{"formula": "amorphous SiO2 with 4.1 OH per nm²", "case": "reaction O-H* + MoOCl4 → O-MoOCl3* + HCl at a full inhibitor layer of (dimethylamino)trimethylsilane (bound by SiMe3(NMe2) + H* → SiC3H9* + C2H7N; 2.8 per nm²), 1.45 nm² cell, gas at 10 Pa", "xc": "transition-state theory on rev-vdW-DF2//r²SCAN+rVV10", "remark": "not checked against measurements; one patch of a glass that a learned potential made; the slab has a lower form; with estimated vibrations", "Arrhenius activation energy of the reaction from the adsorbed state (400 °C) [eV]": 2.24, "log10 of the rate constant of the reaction from the adsorbed state in s⁻¹ (400 °C)": -5.0, "log10 of the reverse rate constant in s⁻¹ (400 °C)": 3.5, "log10 of the reaction probability per collision (400 °C)": -19.3}
{"formula": "nitrided SiO2/Si(001)", "case": "Si atom (bonded to 3 O at 1.55 to 1.56 Å; 0.0 Å from the defect's centre; 5.6 Å into the amorphous SiO2 from the interface) at a Si dangling bond (backed by three O) (charge +1; 5.6 Å into the amorphous SiO2 from the interface) in a stack", "xc": "DFT-HSE06", "remark": "one small model of the interface", "intrinsic-atomic-orbital (IAO) charge of Si (ground state) [e]": 1.91}
{"formula": "baddeleyite-type hafnia", "case": "Hf-site Si, charge 0, C1 symmetry, local vibrational mode: the 2nd highest of 2, mainly a stretch of O-Si", "xc": "DFT-r2SCAN", "remark": "its lab check passed, but had no case like this; may lie within the host's longitudinal optical band", "isotope shift of the harmonic wavenumber (³⁰Si in place of ²⁸Si at the defect's Si) [cm-1]": -6.6, "isotope shift of the harmonic wavenumber (¹⁸O in place of ¹⁶O at an O 1.66 Å from the defect's Si) [cm-1]": -26.2}
{"formula": "gas-phase oxidative addition Rh(MeCp) + H2O → RhH(MeCp)(OH)", "xc": "PW6B95-D3(BJ)//ωB97X-D3(BJ)", "remark": "the same calculation in ωB97M-V missed its lab check on transition metals' reaction enthalpies", "reaction enthalpy at 298 K [kJ/mol]": -103.9}